{"compound": "a-TiO2 with an OH site density of 4.1 sites/nm²", "system": "reaction MoCl5 → MoCl4* + Cl* at a full inhibitor layer of (dimethylamino)trimethylsilane (bound by SiMe3(NMe2) + H* → SiC3H9* + C2H7N; 3.4 per nm²), less one molecule per cell,, 1.46 nm² cell", "method": "r2SCAN+rVV10", "remark": "not checked against measurements; a product has no bond to the surface, and might desorb; one patch of a glass that a learned potential made", "reaction energy from the separated reactants to the adsorbed products [eV]": -1.21}
{"compound": "lutetium cobalt germanide (LuCoGe2)", "space_group": "Cmcm", "system": "r2SCAN structure, axes a < c < b", "method": "HSE06 + Boltzmann transport with a constant mean free path", "remark": "not checked against measurements", "orbital magnetoresistance with the field perpendicular to the current (three-axis average, field × mean free path = 100 T nm) [%]": 1.4, "orbital magnetoresistance with the field perpendicular to the current (three-axis average, field × mean free path = 1000 T nm) [%]": 37, "orbital contribution to the longitudinal magnetoresistance at Bλ = 100 T nm, averaged over x, y and z [%]": 0.67, "orbital contribution to the longitudinal magnetoresistance at Bλ = 1000 T nm, averaged over x, y and z [%]": 16}
{"compound": "SiO2 (amorphous, 4.1 surface OH per nm²)", "system": "C atom (in a molecule with no bond to the surface; bonded to 3 C and Ru; one of 3 alike) of intact adsorbed (2,4-dimethylpentadienyl)(ethylcyclopentadienyl)ruthenium, coverage 0.69 per nm²", "method": "r2SCAN+rVV10", "remark": "one small patch, and a learned potential made the glass; the surface is metastable, as it has a lower form", "smallest bonded C–C distance [angstrom]": 1.43, "longest C-C bond distance [angstrom]": 1.50, "d_C-Ru [angstrom]": 2.17, "height along the surface normal, measured from the adsorbate-free slab's topmost heavy atom [angstrom]": 3.2}
{"compound": "1 ML H(fcc)/Co(0001)", "system": "surface Co atom (bonded to 3 H and 9 Co; level with the surface's top heavy atom; one of 16 alike)", "method": "r2SCAN ΔSCF on r2SCAN+rVV10 geometries", "remark": "its calibration, in a metal, may not carry over; about the mean of a spin-split line", "Co 2p3/2 binding energy (referenced to the Fermi level, calibrated to one measured line) [eV]": 778.36}
{"compound": "hydroxyl-covered monoclinic ZrO2(-111) with a bridging OH density of 4.5 × 10¹⁴ cm⁻²", "system": "S atom (in C6H5S; bonded to C, and to Zr of the surface; accepting an H bond from O) of reacted PhSH (split into C6H5S (on Zr) and H (on O)), coverage 0.75 per nm²", "method": "HSE06 ΔSCF on r2SCAN+rVV10 geometries", "remark": "not checked against measurements; other products may be lower", "core-level S 2p3/2 binding-energy shift (relative to S bonded to H and C in gaseous PhSH) [eV]": -3.32}
{"compound": "interstitial N2 in amorphous InGaZnO_x (In:Ga:Zn = 5:1:6)", "system": "charge 0, as an N2 molecule, with N bonded to Zn at 2.42 Å, and N bonded to Zn at 2.31 Å", "method": "DFT (r2SCAN)", "remark": "a learned potential made the glass", "bond distance R_N–N [angstrom]": 1.100, "highest local vibrational mode frequency of the defect (harmonic, frozen host) [1/cm]": 2309, "average partial charge of that nitrogen from Bader analysis [e]": -0.08}
{"compound": "fourth transition state in the aqueous cleavage of the Si-N bond of SiF3-NHSiH3 (a cluster model of silicon nitride) by water (helped by H2PO4⁻)", "system": "3 further explicit waters, etchant at 1 mol/L, associative path; at this point: H transfer", "method": "B3LYP-D4/C-PCM", "Si–N distance to the leaving group [angstrom]": 1.958, "magnitude of the imaginary frequency ν‡ [1/cm]": 759}
{"compound": "substitutional As on the Si site at the Si-terminated CoSi2(111)/β-Si3N4(0001) coincidence interface", "system": "one solute atom per 0.49 nm², matched at 4:1 surface cells, rotated by 0°, Si3N4 strained by -1.2% and -1.2%", "method": "DFT (PBEsol)", "remark": "the same calculation in r2SCAN missed its lab check; an idealized interface, with no sites tried inside the Si3N4; the fracture surfaces are metastable", "ΔW_sep per solute atom (Rice-Wang), solute on the CoSi2 fracture surface, negative for embrittlement [eV]": -1.26}
{"compound": "gas-phase dissociative electron attachment e⁻ + InCl2(Me-amd) → InCl(Me-amd) + Cl⁻", "system": "Me-amd: N,N'-dimethylacetamidinato", "method": "B2GP-PLYP-D3(BJ)//ωB97X-D3(BJ)", "remark": "not checked against measurements", "thermochemical threshold at 0 K [eV]": 0.51}
{"compound": "hafnium zirconium oxide (HfZrO4)", "space_group": "Pc", "system": "V_O-V_O pair, polar orthorhombic phase, Hf and Zr in alternate (001) planes, charge -1, spin 1/2, on the O site with 2 Hf and 2 Zr at a mean 2.19 Å and the O site with 2 Hf and 2 Zr at a mean 2.19 Å, about C1 symmetry, nucleus: O with 2 Zr at 2.02 to 2.19 Å and 1 Hf at 2.09 Å, 3.6 Å from the atom with the most spin", "method": "hybrid DFT (HSE06)", "remark": "this charge is never the stable one", "isotropic hyperfine interaction with the oxygen-17 nucleus [MHz]": -8.29, "¹⁷O anisotropic hfi parameter (A∥ − a)/2 [MHz]": -1.66, "¹⁷O quadrupole coupling constant [MHz]": 1.68, "EFG asymmetry parameter η": 0.57, "spin-up minus spin-down electron count in the atom's Voronoi cell [electrons]": 0.025, "l = 0 projected spin population in the atom's PAW sphere [electrons]": 0.001}
{"compound": "O vacancy near the interface of a SiO2 layer on the polar faces of GaN", "system": "1.4 Å into the amorphous SiO2 from interface 2, the N face, (000-1), of GaN against SiO2, at a site bonded to 2 Si", "method": "DFT (r2SCAN)", "remark": "one site in one model; a metastable level in HSE06; the same calculation in HSE06 missed its lab check", "(+1/0) charge transition level above the VBM of GaN [eV]": 0.72}
{"compound": "gas-phase ion-pair formation e⁻ + AlH2(NEtMe) → AlH2⁻ + NEtMe⁺ (rearranged) + e⁻", "method": "ωB97M-V//ωB97X-D3(BJ)", "remark": "not checked against measurements", "thermochemical threshold at 0 K [eV]": 8.16}